Calculated properties

AlVLa2O6 (P4/mmm)
functional: SevenNet-0 (machine-learned potential)
elastic constant C44: 41.43 GPa

CdMgC2S6 (R-3)
functional: revTPSS
hole mass (harmonic mean over directions): 1.124 m_e